Computed values

When the reaction CO2* → CO* + O* on Si-terminated tetragonal MoSi2(112) precovered with 12.1 O per nm² (1.24 nm² cell) is calculated with RPBE//rev-vdW-DF2 (remark: not checked against measurements; the surface itself rearranges; the layer rearranges into a higher form than its reference, and a lower one may exist; the layer has a lower arrangement that the search missed; may include a further rebuilding of the surface), the ΔE of reaction with adsorbates at infinite separation is -0.06 eV.

When the surface reaction AlHBr_ads → AlBr_ads + H_ads on Al<sub>3</sub>Sc(111), Al/Sc termination is calculated with harmonic transition-state theory on RPBE//rev-vdW-DF2, the log10(k<sub>1</sub>/s⁻¹), forward step, T = 200 °C is 10.0, the log10(k<sub>1</sub>/s⁻¹), forward step, T = 300 °C is 10.6, the log10(k<sub>1</sub>/s⁻¹), forward step, T = 400 °C is 11.0 and the log10(k<sub>rev</sub>/s⁻¹) at 300 °C, per site at unit coverages is 8.4.